## PbN3I (space group P21/m)
PET-OMAD-S (machine-learned potential) results
remark: without LO-TO splitting
highest phonon wavenumber at q = 0 (without LO–TO splitting): 2092 cm⁻¹

## RbGaP (space group #12)
PBEsol results
remark: without LO-TO splitting
highest phonon wavenumber at q = 0 (without LO–TO splitting): 285 cm⁻¹

## Zr₄FeCu₃ (space group #123)
HSE06 results
remark: doubtful: the result may have an error that comes from the set-up or the analysis; without LO-TO splitting
highest phonon wavenumber at q = 0 (without LO–TO splitting): 237 cm⁻¹

## montroydite (mercury oxide), +0.75% uniaxial strain along [100]
PBEsol+D3(BJ) results
remark: doubtful: it relaxed to a cell whose proportions differ from the given one's by over 8%; without LO-TO splitting
highest phonon wavenumber at q = 0 (without LO–TO splitting): 459 cm⁻¹